## ordered BaSi₀.₅Ge₁.₅ (Imm2, #44)
optB88-vdW results
remark: doubtful: it includes the strain energy of another functional's geometry
energy of mixing from BaGe2 and BaSi2 in the I41/amd structure: 5.697 meV/atom

## ilmenite-type magnesium metastannate (R-3, #148), (11-20)-oriented surface, film thickness 10.6 Å
PBEsol results
ionization potential: 6.81 eV